With DFT (r2SCAN), we obtain for LiYbGaF6 [P-31c] a spectral reflectance R(λ) at 450 nm of 5 %, a spectral reflectance R(λ) at 550 nm of 4 %, a spectral reflectance R(λ) at 633 nm of 2 % and a spectral reflectance R(λ) at 650 nm of 2 %.
With DFT (r2SCAN), we obtain for Ca2Ir3PtSi4 [P-4m2] a spectral reflectance R(λ) at 450 nm of 45 %, a spectral reflectance R(λ) at 550 nm of 55 %, a spectral reflectance R(λ) at 633 nm of 64 % and a spectral reflectance R(λ) at 650 nm of 64 %.
Calculations on Al3Ir4Zn [Pmmm, #47] with DFT (r2SCAN) yield a spectral reflectance R(λ) at 450 nm of 42 %, a spectral reflectance R(λ) at 550 nm of 44 %, a spectral reflectance R(λ) at 633 nm of 46 % and a spectral reflectance R(λ) at 650 nm of 46 %.
Calculations on Mg2Pd2Zn [Immm, #71] with DFT (r2SCAN) yield a spectral reflectance R(λ) at 450 nm of 55 %, a spectral reflectance R(λ) at 550 nm of 59 %, a spectral reflectance R(λ) at 633 nm of 59 % and a spectral reflectance R(λ) at 650 nm of 62 %.
With DFT (r2SCAN), we obtain for RuO3 [P6322] a spectral reflectance R(λ) at 450 nm of 56 %, a spectral reflectance R(λ) at 550 nm of 48 %, a spectral reflectance R(λ) at 633 nm of 56 % and a spectral reflectance R(λ) at 650 nm of 58 %.
Calculations on HfPt2Ga2 [Pmmn] with DFT (r2SCAN) yield a spectral reflectance R(λ) at 450 nm of 49 %, a spectral reflectance R(λ) at 550 nm of 51 %, a spectral reflectance R(λ) at 633 nm of 49 % and a spectral reflectance R(λ) at 650 nm of 49 %.
Calculations on CaIn2La [P4/mmm, #123] with DFT (r2SCAN) yield a spectral reflectance R(λ) at 450 nm of 62 %, a spectral reflectance R(λ) at 550 nm of 61 %, a spectral reflectance R(λ) at 633 nm of 63 % and a spectral reflectance R(λ) at 650 nm of 63 %.
With DFT (r2SCAN), we obtain for Al3Au8Y3 [C2/m, #12] a spectral reflectance R(λ) at 450 nm of 53 %, a spectral reflectance R(λ) at 550 nm of 59 %, a spectral reflectance R(λ) at 633 nm of 66 % and a spectral reflectance R(λ) at 650 nm of 67 %.
With DFT (r2SCAN), we obtain for Au2GeBi [Pmmn] a spectral reflectance R(λ) at 450 nm of 63 %, a spectral reflectance R(λ) at 550 nm of 71 %, a spectral reflectance R(λ) at 633 nm of 71 % and a spectral reflectance R(λ) at 650 nm of 71 %.
Calculations on ScHf3Ir2 [Pmc21] with DFT (r2SCAN) yield a spectral reflectance R(λ) at 450 nm of 42 %, a spectral reflectance R(λ) at 550 nm of 47 %, a spectral reflectance R(λ) at 633 nm of 47 % and a spectral reflectance R(λ) at 650 nm of 47 %.
Calculations on RaHfAs2 [R-3m] with r2SCAN+rVV10 yield a spectral reflectance R(λ) at 450 nm of 28 %, a spectral reflectance R(λ) at 550 nm of 40 %, a spectral reflectance R(λ) at 633 nm of 41 % and a spectral reflectance R(λ) at 650 nm of 41 %.
With DFT (r2SCAN), we obtain for GeMoSi [P4/nmm, #129] a spectral reflectance R(λ) at 450 nm of 51 %, a spectral reflectance R(λ) at 550 nm of 48 %, a spectral reflectance R(λ) at 633 nm of 45 % and a spectral reflectance R(λ) at 650 nm of 45 %.